{"compound": "ThRhAsN", "space_group": "P4/nmm, tetragonal", "method": "r2SCAN", "remark": "the magnetic order is undecided", "net moment [μB/atom]": 0.1}
{"compound": "(H3O)MgF3·6H2O", "space_group": "P31c, trigonal", "method": "r²SCAN+D3", "volume [Å³/atom]": 8}
{"compound": "K4Cu5O10", "space_group": "Fmmm, orthorhombic", "method": "r2SCAN", "density [g/cm³]": 3.57, "energy above competing phases [meV/atom]": 40, "cohesive energy [eV/atom]": 3.72, "states at Fermi level [per eV per atom]": 0.41}
{"compound": "Li5PCl2", "space_group": "R-3m, rhombohedral", "method": "r2SCAN", "volume [Å³/atom]": 18}
{"compound": "LiBaTe2", "space_group": "P4/nmm", "method": "PBE", "density [g/cm³]": 5.15, "energy above competing phases [meV/atom]": 34, "cohesive energy [eV/atom]": 3.35, "states at Fermi level [per eV per atom]": 0.13}
{"compound": "Rb2CdF4", "space_group": "I4/mmm, tetragonal", "method": "r²SCAN+rVV10", "volume [Å³/atom]": 19}
{"compound": "Ru2OsIr3", "space_group": "R-3, rhombohedral", "method": "the learned potential PET-MAD, at its own relaxed structure and not DFT's", "volume, as a learned potential alone relaxes it [Å³ per atom]": 13.99, "formation energy, as a learned potential alone relaxes it [eV per atom]": 0.008, "energy above rivals, as a learned potential alone relaxes it [meV per atom]": 39}
{"compound": "Na2Ca3V2F12", "space_group": "C2/m, monoclinic", "method": "r²SCAN+U", "calculated band gap [eV]": 2.7}
{"compound": "RbNaPtC2", "space_group": "P21/m, monoclinic", "method": "r²SCAN+rVV10", "net moment [μB/atom]": 0.0}
{"compound": "KAlH4", "space_group": "Cmcm, orthorhombic", "method": "HSE06", "calculated band gap [eV]": 6.3}
{"compound": "LaCoPH", "space_group": "P4/nmm, tetragonal", "method": "r2SCAN", "energy of formation [eV/atom]": -1.0}
{"compound": "BaTaPN4", "space_group": "I-4, tetragonal", "method": "r2SCAN", "energy of formation [eV/atom]": -1.2}
{"compound": "Li2AgSn", "space_group": "Fm-3m, cubic", "method": "r2SCAN", "bulk modulus [GPa]": 46}
{"compound": "CaMgPb", "space_group": "Pnma, orthorhombic", "method": "r2SCAN", "volume [Å³/atom]": 28}
{"compound": "KInSn2", "space_group": "P212121, orthorhombic", "method": "r2SCAN", "net moment [μB/atom]": 0.0}
{"compound": "Sr2ZrReO6", "space_group": "I4/m", "method": "r2SCAN", "largest atomic moment [μB]": 1.34, "magnetisation [T]": 0.00, "lead of parallel spins over the best other order [meV per magnetic atom]": -101}